Calculated properties

HSE06-D3(BJ)//r2SCAN+rVV10 gives the etch step (*O)3Si(NH2) + HF(g) + HF(g) → (*O)3SiF + HF(g) + NH3(g) (HF replacing NH2, with a second HF as the proton's relay) on low-cristobalite SiO2(101) with 4.9 NH2 per square nanometre (periodic slab with a lateral area of 1.63 nm²) (remark: the surface is metastable, as it has a lower form) a theoretical energy gap Eg of the thin slab with its surface states prior to the reaction of 6.05 eV, a highest occupied level of the slab relative to the vacuum level before reaction of -6.70 eV, a slab LUMO energy vs. vacuum before the reaction step of -0.64 eV, a theoretical thin-slab E_gap incl. surface states after reaction and desorption of any volatile product of 5.92 eV, a vacuum-aligned highest occupied level of the product slab, free of gaseous products of -6.76 eV and a lowest unoccupied eigenvalue of the reacted slab, referenced to the vacuum level, with no gas-phase products present of -0.85 eV. HSE06-D3(BJ)//r2SCAN+rVV10 gives the etch step (*Si)2(*SiH)Si• + CCl4(g) → (*Si)2(*SiH)SiCl + CCl3(g) (the dangling bond taking Cl from CCl4) on H/Si(100)-(2×1) with H-Si-Si-H dimers (periodic slab with a lateral area of 1.18 nm²) (remark: its k-points omit Γ, so the gap may be too wide) a theoretical energy gap Eg of the thin slab with its surface states prior to the reaction of 1.47 eV, a highest occupied level of the slab relative to the vacuum level before reaction of -5.29 eV, a slab LUMO energy vs. vacuum before the reaction step of -3.82 eV, a theoretical thin-slab E_gap incl. surface states after reaction and desorption of any volatile product of 2.10 eV, a vacuum-aligned highest occupied level of the product slab, free of gaseous products of -5.71 eV and a lowest unoccupied eigenvalue of the reacted slab, referenced to the vacuum level, with no gas-phase products present of -3.61 eV. HSE06-D3(BJ)//r2SCAN+rVV10 gives the etch step (*Ge)(*GeH)(*Si)Si(OH) + H2O(g) + H2O(g) → (*Ge)(*Si)Si(OH)2 + *GeH2 + H2O(g) (H2O breaking the Si-Ge dimer bond, with a second H2O as the proton's relay) on H-covered Si0.5Ge0.5(100) surface (2×1, 1 H on each dimer atom) (reactant geometry at Si: r(Si–O) = 1.66, r(Si–Si) = 2.36, r(Si–Ge) = 2.40 and 2.46 Å, scissile bond 2.46 Å, A_cell = 1.22 nm²) (remark: its k-points omit Γ, so the gap may be too wide; one random arrangement of the alloy) a theoretical energy gap Eg of the thin slab with its surface states prior to the reaction of 2.02 eV, a highest occupied level of the slab relative to the vacuum level before reaction of -5.13 eV, a slab LUMO energy vs. vacuum before the reaction step of -3.11 eV, a theoretical thin-slab E_gap incl. surface states after reaction and desorption of any volatile product of 2.11 eV, a vacuum-aligned highest occupied level of the product slab, free of gaseous products of -5.20 eV and a lowest unoccupied eigenvalue of the reacted slab, referenced to the vacuum level, with no gas-phase products present of -3.09 eV. HSE06-D3(BJ)//r2SCAN+rVV10 gives the etch step (*Ge)SiBr3 + HCl(g) → *GeH + SiBr3Cl(g) (HCl breaking the last Si-Ge back bond) on Ge(111) surface with each topmost Ge atom bonded to one H atom (periodic slab with a lateral area of 1.25 nm²) (remark: its k-points omit Γ, so the gap may be too wide) a theoretical energy gap Eg of the thin slab with its surface states prior to the reaction of 1.82 eV, a highest occupied level of the slab relative to the vacuum level before reaction of -5.15 eV, a slab LUMO energy vs. vacuum before the reaction step of -3.33 eV, a theoretical band gap of the thin slab at the transition state, including surface states of 1.39 eV, a theoretical thin-slab E_gap incl. surface states after reaction and desorption of any volatile product of 1.82 eV and a vacuum-aligned highest occupied level of the product slab, free of gaseous products of -4.87 eV. HSE06-D3(BJ)//r2SCAN+rVV10 gives the etch step *ZrBr + HBr(g) → *ZrBr-Br + H (on 1 O), where Br is shared with Zr (HBr splitting its H-Br bond; once the site has reacted with 1 HBr) on clean m-ZrO2 (001) surface (periodic slab with a lateral area of 1.07 nm²) (remark: the saddle may be that of another motion; the surface is metastable, as it has a lower form) a theoretical band gap of the thin slab at the transition state, including surface states of 4.70 eV. HSE06-D3(BJ)//r2SCAN+rVV10 gives the reaction O-H* + Si(NCO)4 → O-Si(NCO)3* + HNCO (first ligand exchange) on hydroxylated α-Al2O3(0001), with 15.3 bridging OH per nm² (1.37 nm² cell) a theoretical initial band gap Eg of the thin slab with its surface states of 5.60 eV, a highest occupied level of the slab relative to the vacuum level before the reaction of -6.36 eV, an energy of the slab's lowest unoccupied state relative to the vacuum level before reaction of -0.76 eV, a theoretical E_gap (thin slab, incl. surface states, after reaction, any gas product removed) of 5.74 eV, a vacuum-aligned highest occupied eigenvalue of the slab in the final state without any gas-phase product of -7.11 eV and a lowest unoccupied eigenvalue of the final-state slab (E_vac = 0, any gas-phase product removed) of -1.37 eV. HSE06-D3(BJ)//r2SCAN+rVV10 predicts that the reaction OH* → O* + H* (decomposition of an adsorbed fragment; the group's H moves to a surface N atom that is three or more bonds from its site, and its O atom bonds to a surface Al atom that is two bonds from its site) at two bonded surface atoms (Al-OH and N-H) on otherwise clean AlN(10-10) (periodic cell with a 1.23 nm² cross section) (remark: its k-points omit Γ, so the gap may be too wide) has a theoretical initial band gap Eg of the thin slab with its surface states of 4.19 eV, a highest occupied level of the slab relative to the vacuum level before the reaction of -6.56 eV, an energy of the slab's lowest unoccupied state relative to the vacuum level before reaction of -2.37 eV and a theoretical gap between the highest occupied and lowest unoccupied levels of the thin slab bearing the adsorbed products (surface states included) of 3.90 eV. HSE06-D3(BJ)//r2SCAN+rVV10 gives the etch step (*N)2SiF2 + HCl(g) → (*N)SiClF2 + *NH (HCl breaking the Si-N back bond; once the site has reacted with 1 HF) on amorphous Si3N4 with NH2 and NH surface densities of 4.3 and 4.3 nm⁻² (1.16 nm² slab cell, reaction at the Si with starting bonds of 1.59 and 1.60 Å to F and 1.71 and 1.73 Å to N, of which the 1.71 Å one is cleaved) (remark: its edge-sharing tetrahedra may be unusually reactive; one patch of a glass that a learned potential made; one site of one small amorphous model; the surface is metastable, as it has a lower form) a theoretical gap between the highest occupied and lowest unoccupied levels of the thin slab with adsorbed products, including surface states of 4.56 eV. HSE06-D3(BJ)//r2SCAN+rVV10 gives the etch step (*NH)(*O)SiF2 + HF(g) → (*O)SiF3···*NH2 (HF adding across the Si-N back bond, with a neighbouring group of the surface as the proton's relay; once the site has reacted with 1 HF) on amorphous Si2N2O with 1.7 NH2, 3.4 OH and 3.4 NH per nm² (at the Si that starts bonded to F at 1.58, F at 1.60, O at 1.62 and N at 1.68 Å, 1.18 nm² cell) (remark: its edge-sharing tetrahedra may be unusually reactive; one patch of a glass that a learned potential made; one site of one small amorphous model; the product has a lower form; the surface is metastable, as it has a lower form) a theoretical gap between the highest occupied and lowest unoccupied levels of the thin slab with adsorbed products, including surface states of 5.28 eV. HSE06-D3(BJ)//r2SCAN+rVV10 predicts that the reaction H2(g) + Cl* → H* + HCl(g) (exchange with a surface group; the molecule's H atom bonds to the surface group's Cl atom, and the rest of the molecule stays on the surface) at a surface Ga atom on otherwise clean GaP(110) (H on an adjacent P atom, 1.25 nm² surface cell) (remark: its k-points omit Γ, so the gap may be too wide; the saddle covers only part of the step) has a theoretical thin-slab band gap including surface states at the transition state of 2.41 eV.